Simulation summary

formula  space group  functional  result
NiIrF6  P-31c  r²SCAN+U  shear modulus 32.6 GPa; modulus of elasticity in tension 83.1 GPa; Poisson's ratio 0.28; mass per unit volume 6.39 g/cc; B 60.5 GPa; universal anisotropic index 0.72
Pd3K3As2  R-3m  r²SCAN+rVV10  first-neighbor distance r(Pd–As) 2.45 Å; first-neighbor distance r(K–As) 3.29 Å